First-principles data

Formula & Case & Theory & Remark & Result \\
\hline
CH$_{3}$CH$_{2}$O on O/Ru(0001) at an O precoverage of 9.8 atoms/nm² & lateral cell area: 1.02 nm² & rev-vdW-DF2 & this method missed its lab check on clean surfaces & formation energy w.r.t. CH$_{4}$(g) + H$_{2}$O(g) + H$_{2}$(g) 1.08 eV; ΔE$_{ads}$ relative to the clean surface (positive = weaker adsorption) 0.38 eV \\
O interstitial in amorphous In-Zn-O (In:Zn = 1:3) & site hosting a peroxide (O–O) dimer at q = 0, O neighbours Zn at 1.98, 2.00 Å, partner O neighbours Zn at 1.99 Å and In at 2.14 Å, n-type limit with E$_{F}$ at the CBM, O chemical potential from ½O$_{2}$ & HISS & a learned potential made the glass; not checked against measurements, and a related check on crystals missed; one site in one model; includes a lasting rearrangement of the glass & defect formation energy, q = -2 -1.17 eV \\
SiO$_{2}$/4H-SiC(1-100) interface with one nearby Si atom replaced by C & 1.3 Å into the amorphous SiO2 from interface 1, at a site bonded to 4 O, Fermi level at the VBM of 4H-SiC, against graphite and Si & HSE06 & one site in one model; not checked against measurements & formation energy (q = +1) 7.09 eV; formation energy (q = 0) 6.72 eV \\
hydrogen atom adsorbed on Ni/Si-terminated NiSi (111) at a CH$_{3}$ precoverage of 5.2 per nm² & lateral cell area: 1.16 nm² & rev-vdW-DF2 & this method missed its lab check on clean surfaces & ΔE$_{form}$, H$_{2}$(g) reference 0.05 eV; ΔE$_{ads}$ relative to the clean surface (positive = weaker adsorption) 0.66 eV \\
cyclo[CH2CH2CH2CH2CH2CH] adsorbed on Rh(100) & - & RPBE//rev-vdW-DF2 & the same calculation in rev-vdW-DF2 missed its lab check & formation energy with CH$_{4}$(g) and H$_{2}$(g) as reference states 5.79 eV \\
Si_Al point defect close to the interface of amorphous Al$_{2}$O$_{3}$ on amorphous SiO$_{2}$ & 4.9 Å into the amorphous Al2O3 from interface 2, at a site bonded to 5 O, Fermi level at the VBM of amorphous Al2O3, against Si and fcc Al & HSE06 & one site in one model; includes a wider rearrangement of the stack; a hybrid's energy for a metal is a doubtful reference; not checked against measurements & formation energy (q = +1) -1.63 eV; formation energy (q = 0) 3.55 eV \\
an O vacancy near the interface of amorphous La2O3 on amorphous SiO2 & 4.6 Å into the amorphous SiO2 from interface 2, at a site bonded to 2 Si, Fermi level at the VBM of amorphous La2O3, against O2 molecules & HISS & one site in one model; the defect moves or rebonds away from this site; not converged with the cell's size; an unsure charge correction; not checked against measurements & formation energy (q = +2) -2.71 eV \\
SiH$_{2}$Cl adsorbed on Si-terminated CoSi$_{2}$(111) carrying 3.4 preadsorbed C2H5C5H4 per nm² & lateral cell area: 1.49 nm² & optB88-vdW//rev-vdW-DF2 & the same calculation in rev-vdW-DF2 missed its lab check on clean surfaces; the layer has a lower arrangement that the search missed & formation energy w.r.t. SiH$_{4}$(g) + HCl(g) + H$_{2}$(g) -1.04 eV \\
vacant O site near the interface of the Al$_{2}$O$_{3}$/SiO$_{2}$ stack on the (001) face of Si & 1.4 Å into the amorphous SiO2 from interface 4, the lower (001) face of Si against SiO2, at a site bonded to 2 Si, Fermi level at the VBM of Si, against O2 molecules & HISS & one site in one model; not checked against measurements & formation energy (q = +1) 6.56 eV; formation energy (q = 0) 6.37 eV; formation energy (q = -1) 8.13 eV \\
H(ads) on Mo(110) with 2.3 C5H4Et(ads) per nm² already present & lateral cell area: 1.75 nm² & rev-vdW-DF2 & this method missed its lab check on clean surfaces & ΔE$_{form}$, H$_{2}$(g) reference -0.71 eV \\
surface-bound Al(CH$_{2}$CHCH$_{2}$)(CH$_{3}$) on aluminum-terminated Ni$_{2}$Al$_{3}$(10-11) & - & rev-vdW-DF2 & this method missed its lab check & formation energy w.r.t. Al(s) + CH$_{4}$(g) + H$_{2}$(g) 2.22 eV \\
cyclo[CCCCHCHCH] adsorbed on Si/Ti-terminated Ti5Si3(0001) & - & RPBE//rev-vdW-DF2 & the same calculation in rev-vdW-DF2 missed its lab check; the program warned about an electronic state & formation energy with CH$_{4}$(g) and H$_{2}$(g) as reference states 7.51 eV \\
N on O's site near the interface of SiO2 on Si(001) & 0.5 Å into the amorphous SiO2 from interface 2, at a site bonded to 2 Si, Fermi level at the VBM of Si, against N2 molecules and O2 molecules & r2SCAN & one site in one model; not checked against measurements & formation energy (q = 0) 4.27 eV; formation energy (q = -1) 4.29 eV \\
Cu(acac) adsorbed on Al/Cu-terminated θ-CuAl2(101) & acac: acetylacetonate & r2SCAN+rVV10//rev-vdW-DF2 & the same calculation in rev-vdW-DF2 missed its lab check; some starts fell apart, so it may be short-lived & E$_{form}$ using solid Cu and CH$_{4}$, H$_{2}$O and H$_{2}$ gases as references 4.06 eV \\
C interstitial near the amorphous Al$_{2}$O$_{3}$/amorphous InGaZn$_{4}$O$_{7}$ interface & 2.0 Å into the amorphous Al2O3 from interface 2, bonded to 1 Al + 2 O at charge +2, bonded to 2 Al + 1 O at charge 0, Fermi level at the VBM of amorphous InGaZn4O7, against graphite & HISS & one site in one model; not converged with the cell's size; not checked against measurements & formation energy (q = +1) 2.33 eV \\
interstitial O near the interface of HfO2 on Ge(001) & 0.5 Å into the Ge from interface 1, the upper (001) face of Ge against HfO2, bonded to 2 Ge at charge +2, bonded to 1 Ge + 1 Hf at charge -2, Fermi level at the VBM of Ge, against O2 molecules & r2SCAN & one site in one model; includes a wider rearrangement of the stack; not converged with the cell's size; not checked against measurements & formation energy (q = +1) -2.98 eV; formation energy (q = 0) -3.20 eV \\